Within DD-PBE0 on HSE06 geometries, Cd on Ga's site next to P on N's site in wurtzite GaN (P63mc) (charge 0, spin 1/2, about Cs symmetry, nucleus: N with 4 Ga at 1.94 to 1.96 Å, 3.17 Å from the atom with the most spin, mean of 2 alike) is found to have a ¹⁴N isotropic hyperfine coupling constant of 5.93 MHz, a nitrogen-14 anisotropic hyperfine parameter (A∥ − a)/2 of 2.54 MHz, a ¹⁴N nuclear quadrupole coupling constant of 0.40 MHz and a spin-up minus spin-down electron count in the atom's Voronoi cell of 0.049 electrons.
Within HSE06, Co on Al's site in wurtzite AlN (P63mc) (charge 0, spin 2, about Cs symmetry, nucleus: N with 3 Al at 1.88 Å and 1 Co at 1.96 Å, 1.96 Å from the atom with the most spin) is found to have a ¹⁴N isotropic hyperfine coupling constant of 5.96 MHz, a nitrogen-14 anisotropic hyperfine parameter (A∥ − a)/2 of 1.57 MHz, a ¹⁴N nuclear quadrupole coupling constant of 0.76 MHz, an EFG asymmetry parameter η of 0.52, a spin-up minus spin-down electron count in the atom's Voronoi cell of 0.185 electrons and a s-projected spin magnetization within the atom's PAW sphere of 0.010 electrons.